DFT results

tetragonal K2Li2TiSe4 in No. 121 / r2SCAN+rVV10 / Bader volume averaged over K sites 23.9 Å³ / Bader volume averaged over Li sites 4.1 Å³ / Bader volume averaged over Ti sites 10.9 Å³ / Bader volume averaged over Se sites 50.0 Å³
orthorhombic Ni2PtS4 in No. 74 / DFT-r2SCAN / Bader volume averaged over Ni sites 11.3 Å³ / Bader volume averaged over Pt sites 15.4 Å³ / Bader volume averaged over S sites 18.8 Å³
triclinic C22H24N2O8 in No. 2 / r2SCAN+rVV10 / Bader volume averaged over C sites 8.7 Å³ / Bader volume averaged over H sites 5.4 Å³ / Bader volume averaged over O sites 17.5 Å³ / Bader volume averaged over N sites 14.7 Å³
orthorhombic Y3Ni4Ge4 in No. 71 / DFT-r2SCAN / Bader volume averaged over Y sites 14.5 Å³ / Bader volume averaged over Ni sites 14.6 Å³ / Bader volume averaged over Ge sites 20.4 Å³
tetragonal Rh2ZnSi in No. 123 / DFT-r2SCAN / Bader volume averaged over Rh sites 15.9 Å³ / Bader volume averaged over Zn sites 11.2 Å³ / Bader volume averaged over Si sites 8.8 Å³
Fe4Rh in R-3m / DFT-r2SCAN / Bader volume averaged over Fe sites 11.4 Å³ / Bader volume averaged over Rh sites 16.7 Å³
bixbyite-type Tm2S3 / DFT-r2SCAN / Bader volume averaged over Tm sites 14.8 Å³ / Bader volume averaged over S sites 30.7 Å³
hexagonal Zr10Si3Sb3 in No. 189 / DFT-r2SCAN / Bader volume averaged over Zr sites 17.2 Å³ / Bader volume averaged over Si sites 25.3 Å³ / Bader volume averaged over Sb sites 28.5 Å³